1. monoclinic Na<sub>2</sub>Bi<sub>4</sub>O<sub>7</sub> [C2/c], (110) surface: r²SCAN VBM depth below vacuum 5.26 eV
2. orthorhombic Mn<sub>5</sub>Ga<sub>3</sub> [Cmmm]: r²SCAN shear modulus G 55 GPa, Young's modulus of elasticity 133 GPa
3. LiAlTiO4 [Imma], (110) surface: r²SCAN surface energy 1.15 J/m²
4. hexagonal Tc<sub>3</sub>Pt [P6<sub>3</sub>/mmc]: r²SCAN magnetization M 0.00 μB/atom
5. rhombohedral Ba<sub>2</sub>MgB<sub>6</sub>O<sub>12</sub> [R-3]: r²SCAN bulk modulus B 68 GPa
6. tetragonal AgCuZnGeTe<sub>4</sub> [I-4]: r²SCAN heat of formation -0.23 eV per atom
7. Zr5Ga2C3 [R-3m], (01-15) surface: r²SCAN surface energy 1.97 J/m²
8. Mn5Co6Ge [P-3m1], (01-14) surface: r²SCAN work function 4.42 eV
9. cubic sodium hexafluorophosphate (NaPF<sub>6</sub>) [Fm-3m], (320) surface: r²SCAN surface energy 0.21 J/m²
10. LiTlS [P4/nmm]: r²SCAN magnetization M 0.00 μB/atom
11. orthorhombic ScTaC [Pmmn]: the RPA on formation and cohesion (on r2SCAN's orbitals) cohesive energy E<sub>coh</sub> from ACFDT-RPA 7.00 eV per atom, compound formation energy from RPA total energies -0.63 eV per atom
12. ZrTaSe4 [P2/m]: r2SCAN+rVV10 cell volume per atom 23.6 Å3/atom